First-principles data

Q: What does HSEsol give for the (010) surface of BiCoZr3 [P2_1/m] (7.9 Å film) (remark: doubtful: it includes the strain energy of another functional's geometry)?
A: The surface energy is 1.75 J/m².

Q: What does hybrid DFT (HSE06) give for the (110) surface of ordered In0.5Al0.5As0.5Sb0.5 [Pmn2_1] (15.0 Å film)?
A: The surface energy is 0.50 J/m².

Task: estimate the DFT (r2SCAN) result for the (100) surface of AlZnZr2 [I4/mmm] (4.3 Å film).
Answer: surface energy 1.66 J/m²

Task: estimate the hybrid DFT (HSE06) result for the (110) surface of La2MgN2 [I4/mmm] (10.6 Å film) (remark: doubtful: it includes the strain energy of another functional's geometry).
Answer: surface energy 0.68 J/m²

Q: What does hybrid DFT (HSE06) give for the (010) surface of TaSrBa2O6 [C2/m] (12.1 Å film) (remark: doubtful: it includes the strain energy of another functional's geometry)?
A: The surface energy is 0.84 J/m².

Task: estimate the PET-OMat-S (machine-learned potential) result for the (010) surface of TiCuTlTe3 [P2_1/m] (7.8 Å film).
Answer: surface energy 0.25 J/m²

Q: What does DFT-PBEsol give for the (100) surface of ordered Mg0.5Zn0.5Te [Pna2_1] (11.4 Å film)?
A: The surface energy is 0.31 J/m².

Task: estimate the r2SCAN+D3(BJ)-ATM+SOC result for the (110) surface of IrV2Ti [F-43m] (8.5 Å film) (remark: doubtful: it includes the strain energy of another functional's geometry).
Answer: surface energy 3.06 J/m²